DFT results

B at the Cu/SiO₂ coincidence phase boundary, (111) plane of Cu against the O-terminated (0001) plane of α-quartz SiO₂, area per solute 0.66 nm², supercell with 4:1 surface cells, rotation angle 0°, in-plane strains in SiO₂ of 2.8% and 2.8% by r2SCAN (remark: this method missed its lab check; an idealized interface, with no sites tried inside the SiO2; the fracture surfaces are metastable; the conductor would break within itself first; the bare oxygen-rich face may have a lower form) -> ΔW_sep per solute atom (Rice-Wang), solute on the Cu fracture surface, negative for embrittlement 1.93 eV, ΔW_sep (solute on the Cu fracture surface) 0.47 J m-2
Be at the coincidence interface of Mo(001) with TiN(001), one solute atom per 0.79 nm², matched at 8:9 surface cells, rotated by 45°, TiN strained by -0.7% and -0.7% by RPBE (remark: the same calculation in r2SCAN missed its lab check; an idealized interface, with no sites tried inside the TiN) -> ΔW_sep per solute atom (Rice-Wang), solute on the TiN fracture surface, negative for embrittlement 3.23 eV